Computed values

[r²SCAN] Ti4TaN5 (titanium tantalum nitride) [I4/m, No. 87]: shear modulus = 195 GPa, Young's modulus = 482 GPa